Simulation summary

K2O6BrCl (space group No. 8) / DFT (PBE) / electron effective mass: 0.98 m_e
ordered W0.5Mo0.5S2 (space group No. 160), biaxially strained by -1.2% in the (0001) plane / DFT-LDA / electron effective mass: 0.52 m_e
Al2Sn2O7 (space group C2/m) / r2SCAN meta-GGA / electron effective mass: 0.33 m_e
ordered Sc0.6Ga0.4N (space group No. 166), at the lattice parameters of Sc3In2N5 / DFT (PBE) / electron effective mass: 0.50 m_e
SiWO5 (space group No. 6), biaxially strained by +0.5% in the (001) plane / GLLB-SC (remark: doubtful) / electron effective mass: 1.78 m_e
Li2GeTeO6 (space group No. 146), biaxially strained by +2% in the (0001) plane / PBE+D3(BJ) / electron effective mass: 0.55 m_e
ordered GaP0.5As0.5 (space group No. 31) / DFT (PBEsol) / electron effective mass: 0.07 m_e
14H-SiC (space group P3m1), +3% biaxial strain in the (10-10) plane, other dimensions held / GFN1-xTB (tight binding) / electron effective mass: 0.66 m_e [experiment: unstrained SiC (alpha, wurtzite, P63mc): electron mass 0.6 m_e (300 K)]
GaAlO3 (space group No. 8), [001], [010] shear strain component = +3.6% / DFT-LDA / electron effective mass: 0.30 m_e
AuCuCl2 (space group No. 156) / WC / electron effective mass: 0.20 m_e
TiSn2SiO8 (space group No. 35) / DFT (PBEsol) / electron effective mass: 1.33 m_e
LaHO2 (space group No. 11), biaxially strained by -1.5% in the (001) plane / DFT (PBEsol) / electron effective mass: 0.54 m_e
PbSrZr2O6 (space group No. 123) / SCAN (remark: doubtful) / electron effective mass: 0.83 m_e
defect chalcopyrite HgGa2Se4 / r2SCAN meta-GGA / electron effective mass: 0.14 m_e
ordered Mg0.5Zn0.5Te (space group No. 156), biaxially strained by -2.4% in the (0001) plane / GLLB-SC / electron effective mass: 0.15 m_e
CsRbCd2F6 (space group No. 225), uniaxially strained by +1% along [111] / PW91 / electron effective mass: 0.41 m_e
BaSrZr2O6 (space group No. 123) / optB88-vdW / electron effective mass: 0.48 m_e
Zn3S2Se (space group No. 8), -2.4% uniaxial deformation along [100], cell otherwise fixed / DFT (PBEsol) / electron effective mass: 0.16 m_e
NaAgClBr (space group R3m) / PBE+D3 / electron effective mass: 0.30 m_e
PbSi3C4 (space group Cm) / DFT (PBE) / electron effective mass: 0.47 m_e
BiIn3O6 (space group R3) / RPBE / electron effective mass: 0.86 m_e
Pb2ZrTiO6 (space group P4/mmm) / DFT (PBEsol) (remark: doubtful) / electron effective mass: 0.75 m_e
Sc5GaN6 (space group No. 164) / r2SCAN meta-GGA / electron effective mass: 0.33 m_e
MgCdSnGeO6 (space group No. 146), uniaxially strained by -2% along [1-100] / DFT (PBEsol) / electron effective mass: 0.23 m_e